Simulation summary

When a neutral vacancy on the Te sublattice (V_Te) in ordered WSe1.5Te0.5 (P-3m1, #164) (36-atom cell, from the pure elements) is calculated with r2SCAN+rVV10 (remark: doubtful: it includes the strain energy of another functional's geometry), the formation energy is 2.53 eV.
We ran PET-MAD-S 1.6 (machine-learned potential) on a neutral vacancy on the Se sublattice (V_Se) (next to 3 Nb) in NbMoS2Se2 (P3m1, #156) (24-atom cell, from the pure elements) (remark: doubtful: it includes the strain energy of another functional's geometry) and found that its formation energy is 2.35 eV.
We ran PBEsol on a neutral As vacancy (site 5 of 5) in Ba7Ga4As9 (Pmmn) (40-atom cell, from the pure elements) (remark: doubtful) and found that its formation energy is 1.90 eV.
When a neutral Ni vacancy in KNi2Se2 (I4/mmm) (25-atom cell, from the pure elements) is calculated with LDA (remark: doubtful: it includes the strain energy of another functional's geometry), the formation energy is 0.33 eV.